| Formula | Symmetry | System | Functional | Result |
|---|---|---|---|---|
| YHfSb | P4/nmm | - | r2SCAN+rVV10 | computed band gap Eg 0.00 eV |
| LaAgCd | P-62m | - | r2SCAN | formation energy from the elements -0.36 eV atom⁻¹ |
| MgGa2SiN4 | I-42m | - | r2SCAN | clamped-ion permittivity ε∞ computed with the r2SCAN functional 4.78 |
| Lu2BC2 | I4/mmm | wavelength: 633, thickness: 10 | PBE | chroma C* 6; solar absorptance of a flat surface 58 %; luminous transmittance T_lum at a film thickness of 10 nm 44 %; width of the photon-energy range with indefinite permittivity 0.00 eV |
| CsKNaCuSi4 | Ama2 | - | a learned potential, harmonic, on a structure that the potential relaxed and DFT didn't | lowest Γ-point optical phonon frequency from a machine-learned potential (negative if imaginary) 3 cm^-1; MLIP highest zone-center phonon frequency without the non-analytical correction 489 cm^-1; lowest cell-doubling zone-boundary phonon frequency (MLIP, imaginary modes shown as negative) -22 cm^-1; largest imaginary phonon frequency from a machine-learning potential (given as negative, 0 if none) -22 cm^-1; MLIP maximum phonon frequency 490 cm^-1 |
| SrRu2P2 | I4/mmm | - | r2SCAN | ρ(300 K) for 8 nm × 8 nm wire from r2SCAN 42.9 μΩ-cm |
| PbSn3Te4 | Pm-3m | - | HSE06 with spin-orbit coupling | bandgap calculated using HSE06 with SOC 0.00 eV; signed inversion gap at the HSE06 level (positive if normal, negative if inverted) -0.44 eV; topological energy gap from the HSE06 hybrid functional 0.00 eV |
| LiZnSiPN4 | I-4 | - | HSE06 | computed band gap Eg 4.78 eV |
| SrBiO2Cl | Cmcm | - | r2SCAN+D3 | volume per atom 19.6 Å³ per atom |
| SbAsO4 | Pnma | - | HSE06 | clamped-ion dielectric permittivity ε(∞) 3.27; minimum optical phonon frequency at q = 0 39 cm^-1; highest zone-centre vibrational frequency including the LO shift 947 cm^-1 |
| Na2SrPb | Pnma | - | r2SCAN | volume per atom 34.0 Å³ per atom |
| Na2SiO3 | Cc | - | r2SCAN+rVV10 | computed band gap Eg 4.62 eV |
| KAlTe2 | C2/c | - | r2SCAN | clamped-ion permittivity ε∞ computed with the r2SCAN functional 4.94 |
| LaC6 | P6/mmm | - | r2SCAN | volume per atom 11.2 Å³ per atom |
| Tl2FeGaSe4 | Cm | - | r2SCAN+rVV10 | volume per atom 27.2 Å³ per atom |
| orthorhombic perovskite SrOsO3 | - | - | r2SCAN | maximum atomic magnetic moment μ_max 0.98 μB; saturation magnetization 0.38 T; abs(P(EF)) 90 %; energy of the lowest non-ferromagnetic order relative to the ferromagnetic state 15 meV per magnetic atom |
| ZrNiPt2 | I4/mmm | - | r2SCAN | formation energy from the elements -0.87 eV atom⁻¹ |
| SbIO6 | Pn-3 | - | r2SCAN+rVV10 | net magnetization 0.00 μ_B/atom |
| ordered Cs0.5Rb0.5CuSe | Amm2 | - | r2SCAN+rVV10 | net magnetization 0.00 μ_B/atom |
| Li3Al | Pm-3m | - | r2SCAN | volume per atom 17.4 Å³ per atom |
| Cs2Cl3 | P4_2/mnm | - | r2SCAN+rVV10 | width of the photon-energy range with indefinite permittivity 1.62 eV; lowest principal plasma energy 0.01 eV; plasmonic FOM (−Re ε/Im ε) at 633 nm 0.00 |
| NaBeAlN2 | P2/m | - | r2SCAN | density 2.85 g/cm^3; energy above the convex hull of competing phases 29 meV/atom; cohesion energy 4.68 eV atom⁻¹ |
| Cs2WO4 | I-42d | - | r2SCAN | volume per atom 22.7 Å³ per atom |
| Ru2PtBe | P4mm | - | time-dependent r2SCAN | main peak position of the TDDFT energy-loss function 30.0 eV |